formula, space group, functional, electron band mass [m_0]
AgGa₅S₄Se₄, "P-42m, No. 111", r2SCAN, 0.21